DFT results

When P on Si's site in beta-Si3N4 (P63/m) (charge 0, spin 1/2, about C1 symmetry, nucleus: Si with 4 N at 1.72 to 1.74 Å, 3.15 Å from the atom with the most spin) is calculated with r²SCAN on HSE06 geometries (remark: this charge is never the stable one; the isotropic part lacks core polarization), the isotropic ²⁹Si hyperfine coupling a is -138 MHz and the axial ²⁹Si hyperfine coupling b (A∥ = a + 2b) is -8.25 MHz.

When Ta on Si's site in diamond cubic Si (Fd-3m) (charge 0, spin 1/2, about D2d symmetry, nucleus: Si with 4 Si at 2.35 to 2.36 Å, 7.71 Å from the atom with the most spin, mean of 8 alike) is calculated with r²SCAN on HSE06 geometries (remark: the isotropic part lacks core polarization), the isotropic ²⁹Si hyperfine coupling a is -2.18 MHz and the axial ²⁹Si hyperfine coupling b (A∥ = a + 2b) is 0.10 MHz.

When Mg_Si in 4H-carborundum (4H polytype, charge +1, spin 3/2, on the quasi-cubic site of Si, about C3v symmetry, nucleus: Si with 4 C at 1.86 to 1.88 Å, 1.86 Å from the atom with the most spin, mean of 6 alike) is calculated with DD-PBE0 on HSE06 geometries (remark: the isotropic part lacks core polarization), the isotropic ²⁹Si hyperfine coupling a is 8.58 MHz and the axial ²⁹Si hyperfine coupling b (A∥ = a + 2b) is -0.41 MHz.

When a nearest-neighbor V_Si–P_Si pair in zinc blende SiGe (an ordered alloy, charge 0, spin 1/2, about C1 symmetry, nucleus: Si with 4 Ge at 2.39 to 2.42 Å, 5.91 Å from the atom with the most spin) is calculated with HSE06 hybrid DFT (remark: the ground state is unsure; the isotropic part lacks core polarization), the isotropic ²⁹Si hyperfine coupling a is -15.9 MHz and the axial ²⁹Si hyperfine coupling b (A∥ = a + 2b) is -4.12 MHz.

When a nearest-neighbor C_Si–C_Si pair in α-quartz silicon(IV) oxide (P3_221) (charge +1, spin 1/2, about C1 symmetry, nucleus: Si with 4 O at 1.61 Å, 3.53 Å from the atom with the most spin) is calculated with r²SCAN on HSE06 geometries (remark: the isotropic part lacks core polarization), the isotropic ²⁹Si hyperfine coupling a is 1.75 MHz and the axial ²⁹Si hyperfine coupling b (A∥ = a + 2b) is -0.46 MHz.